PBE+D3 gives orthorhombic Cs3Cu2I5 (space group Pnma) a formation energy of -1.0 eV/atom.